Simulation summary

GGA-PBEsol predicts that rhombohedral ordered In0.25Al0.75P0.5As0.5 (R3m, rhombohedral) (+2% biaxial strain in the (0001) plane) has an energy relative to the unstrained cell of 8.735 meV/atom and a mean in-plane stress, positive in tension of 2.984 GPa.